We ran r²SCAN+U+rVV10 shifted to the HSE06 gap on Cs₃CoBr₅ (space group I4/mcm, tetragonal) and found that its n∞ is 1.72, its high-frequency relative permittivity is 2.95, its index of refraction n for 589 nm light is 1.75, its birefringence in the long-wavelength limit is 0.001, its Δn at 589 nm is 0.002 and its Abbe coefficient is 35.
We ran r²SCAN+rVV10 shifted to the HSE06 gap on Cs3YNp2Se6 (space group C2/m) and found that its n∞ is 2.33, its high-frequency relative permittivity is 5.42, its index of refraction n for 589 nm light is 2.62, its birefringence in the long-wavelength limit is 0.238, its Δn at 589 nm is 0.520 and its optical absorption edge at 1 μm⁻¹ (direct transitions only) is 1.83 eV.
When C₃₈H₁₂F₁₀N₄ (space group P1̄, triclinic) is calculated with r²SCAN+rVV10 shifted to the HSE06 gap, the n∞ is 2.08, the high-frequency relative permittivity is 4.35, the index of refraction n for 589 nm light is 3.04, the birefringence in the long-wavelength limit is 0.808, the Δn at 589 nm is 2.669 and the optical absorption edge at 1 μm⁻¹ (direct transitions only) is 2.11 eV.
We ran r²SCAN shifted to the HSE06 gap on Rb₃MgH₅ (space group I4/mcm, tetragonal) and found that its n∞ is 1.63, its high-frequency relative permittivity is 2.65, its index of refraction n for 589 nm light is 1.67, its birefringence in the long-wavelength limit is 0.009, its Δn at 589 nm is 0.012 and its Abbe coefficient is 22.